Compound & Symmetry & Case & Theory & Result \\
\hline
rhombohedral CdZrN$_2$ & R-3m, No. 166 & - & N12-SX & calculated smallest direct gap 3.362 eV \\
orthorhombic CN & Pnnm, No. 58 & +1% [010] uniaxial strain, lateral dimensions fixed & hybrid DFT (HSE06) & calculated smallest direct gap 6.101 eV; energy relative to the unstrained cell 1.076 meV/atom; uniaxial stress, positive in tension 5.617 GPa \\
thortveitite-type Y$_2$Si$_2$O$_7$ & - & biaxially strained by -2% in the (001) plane & hybrid DFT (HSE06) & calculated smallest direct gap 6.792 eV \\
orthorhombic Sc$_3$In$_2$AlN$_6$ & Amm2, No. 38 & - & DD-r2SCANH+SOC & calculated smallest direct gap 2.124 eV \\
Cs2PbBrI3 & Immm & - & hybrid DFT (HSE06) & calculated smallest direct gap 2.470 eV \\
tetragonal Ti$_2$Pt$_2$InSb & I-42d, No. 122 & - & DFT (LDA) & calculated smallest direct gap 0.701 eV \\
ZnHgO2 & C2/c & -1.5% biaxial strain in the (001) plane & hybrid DFT (HSE06) & calculated smallest direct gap 2.337 eV \\
monoclinic Sr$_2$HfSnO$_6$ & C2/m, No. 12 & - & TASK & calculated smallest direct gap 5.745 eV \\